| Formula | Space group | System | Theory | Remark | Result |
|---|---|---|---|---|---|
| SiO2 on Si(001) | - | Si dangling bond (backed by three Si, a model of the Pb1 centre) with B in place of the Si (charge -1; spin moment 1 μB; 1.0 Å into the Si from the interface; nearest its centre are B at 0.0 Å, Si at 2.0 Å and Si at 2.0 Å) in a stack | PBEsol on HSE06 geometries | atoms' shifts narrowly missed their lab check; one small model of the interface | initial-state Si 2p binding-energy shift caused by the defect (one atom 3.8 Å from the defect's centre, the lower in value of 2 sorts there) -0.43 eV; initial-state Si 2p binding-energy shift caused by the defect (one atom 3.8 Å from the defect's centre, the higher in value of 2 sorts there) -0.36 eV; initial-state O 1s binding-energy shift caused by the defect (one atom 3.8 Å from the defect's centre) -0.39 eV; initial-state Si 2p binding-energy shift caused by the defect (mean over 3 atoms 3.9 Å from the defect's centre, the lower in value of 2 sorts there) -0.36 eV; initial-state Si 2p binding-energy shift caused by the defect (mean over 2 atoms 3.9 Å from the defect's centre, the higher in value of 2 sorts there) -0.31 eV |
| anatase TiO2 | I41/amd | Mn on Ti's site, charge +1, spin 2, about Cs symmetry, nucleus: Mn with 6 O at 1.84 to 1.94 Å, part of the defect and with the most spin | HSE06 | not checked against measurements; a lower, rearranged state exists; a state with opposed spins is lower; the ground state is unsure | quadrupole coupling eQVzz/h of ⁵⁵Mn 11.2 MHz; field-gradient asymmetry η 0.48 |